Simulation summary

Formula & Space group & Case & Method & Remark & Highest-frequency Γ mode without LO–TO splitting [1/cm] \\
\hline
Ca$_{2}$AuAs & Fm-3m, No. 225 & -3% biaxial strain in the (110) plane & PBEsol & without LO-TO splitting & 215 \\
Ba$_{2}$SnPbO$_{6}$ & P4/mmm, No. 123 & - & MACE-MPA-0 (machine-learned potential) & without LO-TO splitting & 608 \\
Pd$_{4}$SiGe$_{3}$ & Pm, No. 6 & - & PET-OMat-S (machine-learned potential) & without LO-TO splitting & 321 \\
Nb$_{4}$Ta$_{2}$C$_{3}$ & C2/m, No. 12 & - & PET-OMAD-S (machine-learned potential) & without LO-TO splitting & 656 \\